Computed values

At the r2SCAN level, La4Sn2N in I4/mmm shows an E_f of -1.07 eV per atom.